{"compound": "AuLi3Se2", "space_group": "Cmme", "method": "PBEsol", "remark": "doubtful", "hole effective mass mh* harmonically averaged over directions [m_e]": 1.756}
{"compound": "CdZn4S4Se", "space_group": "R3m", "method": "PBE", "hole effective mass mh* harmonically averaged over directions [m_e]": 0.344}
{"compound": "GeSi4C7", "space_group": "P-6", "system": "shear strain of +1.5% between the [11-20] and [1-100] directions", "method": "PBE+D3(BJ)", "remark": "doubtful: the gap is so narrow that the bands may be inverted", "hole effective mass mh* harmonically averaged over directions [m_e]": 0.146}
{"compound": "YNbO4", "space_group": "Cmmm", "method": "mBJ", "hole effective mass mh* harmonically averaged over directions [m_e]": 2.857}